A neutral vacant antimony site in terbium rhodium antimonide TbRhSb (Pnma, no. 62) was studied in r2SCAN+rVV10 (remark: 4f moments left out), where its M_tot(with vacancy) − M_tot(pristine) equals 0.00 Bohr magnetons. Within r2SCAN, a neutral vacant nitrogen site in yttrium indium nitride Y6In2N (Fm-3m, no. 225) is found to have a M_tot(with vacancy) − M_tot(pristine) of 6.62 Bohr magnetons. Within r2SCAN+rVV10, a neutral vacant indium site in yttrium indium selenide Y2InSe (R-3m, no. 166) is found to have a M_tot(with vacancy) − M_tot(pristine) of 0.00 Bohr magnetons. A neutral Cd vacancy in Cs2Cd2O3 (P21/c) was studied in r2SCAN, where its M_tot(with vacancy) − M_tot(pristine) equals 0.00 Bohr magnetons. Within r2SCAN+rVV10, a neutral Se vacancy in CdAlAsSe (R3m) is found to have a M_tot(with vacancy) − M_tot(pristine) of 0.00 Bohr magnetons. Within r2SCAN, a neutral Y vacancy in Y2Ir3Al (R-3m) is found to have a M_tot(with vacancy) − M_tot(pristine) of 0.00 Bohr magnetons. A neutral Nb vacancy in Sr2Nb2O7 (Cmc21) was studied in r2SCAN, where its M_tot(with vacancy) − M_tot(pristine) equals 1 Bohr magnetons. A neutral vacant copper site in rubidium copper tantalum telluride RbCu2TaTe4 (Ama2, no. 40) was studied in r2SCAN+rVV10, where its M_tot(with vacancy) − M_tot(pristine) equals 0.00 Bohr magnetons.